First-principles data

Within optB88-vdW//r²SCAN+rVV10, the reaction MoO2Cl2 → MoO2Cl* + Cl* at a full inhibitor layer of butanethiol (bound by BuSH → C4H9S* + ½ H2; 6.1 per nm²) on bare W(110) slab (A = 1.48 nm² per cell) (remark: not checked against measurements; the inhibitors move aside, over an unknown barrier; the top may be a constrained point on the way into the layer) is found to have a transition-state level, with the zero of energy at the separated reactants of 1.93 eV.